Task: estimate the r2SCAN+rVV10 result for orthorhombic RbInGeTe$_{3}$ [Cmcm].
Answer: ΔH$_{f}$ -0.6 eV atom⁻¹

Q: What does r2SCAN+rVV10 give for tetragonal InGa$_{2}$Se$_{4}$ [P$\bar{4}$2m]?
A: The ΔH$_{f}$ is -0.6 eV atom⁻¹.

Task: estimate the r2SCAN+rVV10 result for monoclinic Y$_{5}$ZrSb$_{6}$ [C2/m].
Answer: ΔH$_{f}$ -1.3 eV atom⁻¹

Task: estimate the r2SCAN meta-GGA result for orthorhombic FeCoGaAl [Pmmm].
Answer: ΔH$_{f}$ -0.2 eV atom⁻¹

Q: What does r2SCAN meta-GGA give for monoclinic K$_{2}$Ca$_{3}$Si$_{3}$O$_{10}$ [C2/c]?
A: The ΔH$_{f}$ is -3.1 eV atom⁻¹.

Q: What does r2SCAN meta-GGA give for rhombohedral Sc$_{2}$Fe$_{3}$Ru [R$\bar{3}$m]?
A: The ΔH$_{f}$ is -0.3 eV atom⁻¹.

Q: What does r2SCAN+U give for InCrCl3 [Pm-3m]?
A: The ΔH$_{f}$ is -1.2 eV atom⁻¹.

Q: What does r2SCAN+rVV10 give for triclinic C$_{7}$H$_{11}$ClCuN$_{2}$O [P$\bar{1}$]?
A: The ΔH$_{f}$ is -0.2 eV atom⁻¹.

Q: What does r2SCAN+rVV10 give for AgRe4O8F13 [C2]?
A: The ΔH$_{f}$ is -2.1 eV atom⁻¹.

Q: What does r2SCAN meta-GGA give for tetragonal Y$_{2}$CoIrB$_{2}$N$_{2}$ [P$\bar{4}$m2]?
A: The ΔH$_{f}$ is -1.3 eV atom⁻¹.

Q: What does r2SCAN meta-GGA give for BaHf2F11 [Ibam]?
A: The ΔH$_{f}$ is -3.7 eV atom⁻¹.

Q: What does r2SCAN+rVV10 give for triclinic Fr$_{2}$AgAsS$_{4}$ [P$\bar{1}$]?
A: The ΔH$_{f}$ is -0.8 eV atom⁻¹.

Q: What does r2SCAN meta-GGA give for orthorhombic KNpO$_{3}$ [Pnma]?
A: The ΔH$_{f}$ is -3.0 eV atom⁻¹.

Task: estimate the r2SCAN+rVV10 result for orthorhombic Cs$_{2}$AgI$_{5}$ [Fmmm].
Answer: ΔH$_{f}$ -1.0 eV atom⁻¹

Task: estimate the r2SCAN+rVV10 result for rhombohedral Cs$_{3}$PbNp$_{3}$S$_{8}$ [R$\bar{3}$m].
Answer: ΔH$_{f}$ -1.7 eV atom⁻¹

Task: estimate the r2SCAN+rVV10 result for CmSeI [Pmmn].
Answer: ΔH$_{f}$ -1.8 eV atom⁻¹